DFT results

Q: What does r²SCAN molecular dynamics give for one impact of a neutral 25 eV Xe atom on initially adsorbate-free p(2×2) asymmetric-dimer Si(100) slab with Cl added at an areal density of 10.2 nm⁻² (normal incidence, impact parameter 1.55 Å to Cl (0.7 Å below the top) and 1.81 Å to another Cl (1.9 Å below the top), slab at 0 K) (remark: not checked against measurements; one trajectory, not a mean)?
A: The number of the slab's bonds left broken (between the atoms that remain, after relaxing) is 5 and the number of new bonds in the slab (between the atoms that remain, after relaxing) is 5.

Q: What does HSE06 give for Mg on Si's site next to interstitial Na in alpha-quartz SiO2 in P3221 (charge 0, spin 1/2, about C1 symmetry, nucleus: O with 2 Si at 1.62 Å, 2.6 Å from the atom with the most spin)?
A: The principal ¹⁷O hyperfine value (smallest in size) is -2.93 MHz, the principal ¹⁷O hyperfine value (middle in size) is -3.00 MHz, the principal ¹⁷O hyperfine value (largest in size) is -20.5 MHz and the core-polarization part of the isotropic ¹⁷O hyperfine coupling is 4.60 MHz.

Task: estimate the HSE06 result for N_O defect near the interface between amorphous Al2O3 and the amorphous InGaZnO4 beneath it (z = 2.6 Å into a-Al2O3 (z = 0 at interface 2), bonding neighbors: 2 Al) (remark: one site in one model; one charge is only metastable; this method missed its lab check; includes rebonding).
Answer: vertical level above valence band of amorphous InGaZnO4 (charge -1 to 0) 1.23 eV, relaxation energy after the vertical transition (charge -1 to 0) 1.44 eV and mass-weighted displacement ΔQ between the charge states (0/-1) 3.2 amu^½ Å

Task: estimate the r²SCAN on r²SCAN+rVV10 geometries result for a surface O atom (bonded to Ir, and to Mo of the adsorbate; 0.8 Å above the adsorbate-free surface's top heavy atom) beside intact adsorbed MoCl5 on Ir(111)-(2×2) with 0.25 ML of O in fcc sites (adsorbed at a surface density of 0.98 × 10¹⁴ per cm²) (remark: may be in another magnetic state; at best metastable, as a reacted form is lower; a bond of the surface opens).
Answer: Bader charge of O (ground state) -0.85 e and Bader charge of O (with the core hole, counting its charge) -0.64 e